monoclinic HfO2, calcium substituting for hafnium neighboring carbon substituting for oxygen, charge +2, on the O site with 3 Hf at 2.04 to 2.14 Å, atom: Ca with 6 O at 2.19 to 2.35 Å and 1 C at 2.52 Å, part of the defect by PBEsol ΔSCF on r2SCAN geometries (remark: such values missed their lab check, which had only other elements) => Ca 2p BE shift referenced to the calcium-on-hafnium defect with charge -2 1.22 eV
wurtzite GaN in P63mc, no. 186, tin substituting for gallium neighboring calcium substituting for gallium, charge 0, atom: Ca with 4 N at 2.21 to 2.26 Å, part of the defect by PBEsol ΔSCF on r2SCAN geometries (remark: such values missed their lab check, which had only other elements) => Ca 2p BE shift referenced to the calcium-on-gallium defect with charge -1 0.40 eV